Computed values

tetragonal HfNi4P2 (P42/mnm); HSE06 (remark: doubtful: it includes the strain energy of another functional's geometry); formation energy: -0.81 eV/atom
hexagonal Hf4AuZnN2 (P-6m2); r²SCAN+SOC (remark: doubtful: it includes the strain energy of another functional's geometry); formation energy: -1.11 eV/atom
RhPt2Ga2 (P-3m1); r²SCAN+SOC; formation energy: -0.57 eV/atom
orthorhombic MgHf2O5 (Cmcm); LAK (remark: doubtful: it includes the strain energy of another functional's geometry); formation energy: -3.70 eV/atom
tetragonal VRuGa (I4mm); GGA-PBEsol; formation energy: -0.36 eV/atom
Ag5Zn2Ga4 (C2/m); HSE06 (remark: doubtful: it includes the strain energy of another functional's geometry); formation energy: -0.01 eV/atom
hexagonal YPdSn (P-62m); LDA (remark: doubtful: it includes the strain energy of another functional's geometry); formation energy: -1.00 eV/atom
triclinic Os4Sb4TeS3 (P1); r²SCAN; formation energy: -0.25 eV/atom